[PBEsol] AgAlO2 [Pna21], +3.6% shear strain between [001] and [010]: strain energy per atom = 1.561 meV per atom, shear stress = 1.107 GPa
[r²SCAN+D3(BJ)-ATM] MgLa2HfO6 [R-3]: CBM effective mass = 2.49 m0